Calculated properties

Sr₃La₂O₅Te in P4/mmm, no. 123
functional: DFT (r2SCAN)
calculated minimum vertical band gap: 1.446 eV

Sr₄MgSe₅ in R3̄m, no. 166
functional: DFT-PBEsol
elastic stiffness constant C13: 33.12 GPa
elastic stiffness constant C33: 80.47 GPa
elastic stiffness constant C44: 36.24 GPa
VRH Poisson's ratio: 0.257
longitudinal acoustic velocity (polycrystalline average): 4.310 km/s
aggregate shear-wave velocity VS: 2.465 km/s